Calculated properties

We ran DD-PBE0 on missing oxygen atom in the amorphous InGaZnO<sub>4</sub> network (simulation cell of 168 atoms, sample ID 8, Fermi level at the conduction band bottom, energies vs. ½O<sub>2</sub>) (remark: a learned potential made the glass; not checked against measurements) and found that its formation energy E^f[X^q] of the lowest-energy site, q = 0 is 2.33 eV.